[r²SCAN+rVV10] SrPuBr6 (space group R-3): absolute value of the spin moment μS at the Pu site (SOC included) = 3.82 Bohr magnetons, net spin magnetisation including spin-orbit coupling = 3.86 μB per formula unit
[r²SCAN+rVV10] Sr2BiF (space group Cmce): electron effective mass along c = 0.14 m0, electron effective mass along a = 0.15 m0, effective mass of electrons along the crystallographic b axis = 0.26 m0
[r2SCAN] Nb₂Co₃Rh₃ intermetallic (space group #47): L* value = 85, CIELAB a* (+ red, − green) = -1, CIELAB b* = 0.00, C* = 1
[r2SCAN] Ni6SbTe2 (space group I4mm): L* value = 77, CIELAB a* (+ red, − green) = 4, CIELAB b* = 11, C* = 11
[r²SCAN+rVV10] NiNTe (space group #14): L* value = 65, CIELAB a* (+ red, − green) = 3, CIELAB b* = -4, C* = 5
[r²SCAN+rVV10 shifted to the HSE06 gap] C₁₉H₁₆N₂OS (space group #1): direct absorption edge (α = 1 μm⁻¹) = 3.34 eV, calculated blueshift of the absorption onset from the bandgap = 0.52 eV, direct absorption edge (α = 10 μm⁻¹) = 3.42 eV, direct-transition absorption coefficient α(589 nm) = 0.00 per μm, maximum theoretical PV efficiency for a 0.5-micrometer-thick absorber (direct absorption only) = 3.2 %
[r²SCAN+rVV10] RbPbIBr2 (space group P4/mbm): barycentre of the filled part of the I 5p band referenced to the valence band edge Ev = -2.05 eV, bromine 4p occupation number per atom = 5.5, barycentre of the filled part of the Br 4p band referenced to the valence band edge Ev = -2.27 eV
[r2SCAN] PdAl2 (space group Pnma): unscreened free-carrier plasma energy ħω_p = 4.04 eV, lowest of the three principal unscreened plasma energies = 3.77 eV, lowest plasmon excitation energy = 17.58 eV, absorptance averaged over the solar spectrum in the opaque limit = 41 %, daylight transmission at 10 nm thickness = 16 %, hyperbolic window width = 0.00 eV
[r2SCAN] Rb₂Lu₂(Te₄O₁₀)(TeO₃)₂ (space group #2): E_form = -1.79 eV per atom
[r²SCAN+rVV10] Cs2HfCl4F2 (space group C2/m): NN Hf–F separation = 1.97 Å, NN Hf–Cl separation = 2.47 Å, NN Cs–F separation = 2.99 Å
[r2SCAN] CaIr₃Ga₂ intermetallic (space group #191): hyperbolic window width = 0.00 eV, mean ε2 over 800–2500 nm (interband only, no Drude term) = 42
[r2SCAN] MgPdZn₄ intermetallic (space group #216): E_form = -0.32 eV per atom
[HSE06] Na2Co3O6 (space group C2/m): calculated smallest valence-to-conduction band separation at the same k-point = 2.81 eV
[r2SCAN] cobalt selenide Co₃Se₈ (space group #148): single-crystal elastic constant C15 = 1.6 GPa
[r2SCAN] lithium titanium phosphide Li₅TiP₃ (space group #15): m*_DOS (electrons) = 1.4 m0, effective density of states in the conduction band at 300 K = 4.1e+19 cm^-3, energy separation to the next conduction band = 0.39 eV, hole mass = 1.1 m0, m*_DOS,h = 2.7 m0, NV (300 K) = 1.1e+20 cm^-3
[r2SCAN] MgSnF6 (space group R-3): m*_DOS (electrons) = 0.67 m0, effective density of states in the conduction band at 300 K = 1.4e+19 cm^-3, hole mass = 11 m0, m*_DOS,h = 21 m0, NV (300 K) = 2.4e+21 cm^-3, VB1–VB2 splitting = 0.00 eV
[r²SCAN+rVV10] cesium silver lead bromide Cs₂Ag₂PbBr₆ (space group #12): NN Ag–Br separation = 2.56 Å, NN Pb–Br separation = 2.98 Å, NN Cs–Br separation = 3.63 Å
[r2SCAN] Y₂Pd₅Ga₃ intermetallic (space group #36): DOS at EF = 0.40 per eV per atom
[r²SCAN+U] Rb2BaPu3O12 (space group P-1): atomic volume = 17.8 Å^3/atom
[r²SCAN+rVV10] C₁₅H₁₂N₆O₃Zn (space group #2): mean Zn Bader volume = 8.8 Å^3, mean C Bader volume = 9.9 Å^3, mean O Bader volume = 14.7 Å^3, mean N Bader volume = 20.2 Å^3, mean H Bader volume = 5.8 Å^3
[r²SCAN shifted to the HSE06 gap] calcium iridium arsenide CaIr₂As₂ (space group #154): real part of the refractive index at 589 nm with the electric field perpendicular to c = 4.16, refractive index nc at 589 nm = 3.17
[r2SCAN] niobium copper germanide NbCuGe (space group #62): L* value = 77, CIELAB a* (+ red, − green) = 0.00, CIELAB b* = 2, C* = 2
[r²SCAN+rVV10] strontium zinc tin selenide SrZnSnSe₄ (space group #40): barycentre of the filled part of the Se 4p band referenced to the valence band edge Ev = -1.81 eV
[r²SCAN + spin-orbit coupling] cesium yttrium telluride CsYTe₄ (space group #125): magnitude of the valence-band spin splitting = 0.00 meV, k-linear spin-splitting coefficient of the valence band = 0.00 eV Å, magnitude of the conduction-band spin splitting = 0.00 meV, k-linear conduction-band spin-splitting coefficient = 0.00 eV Å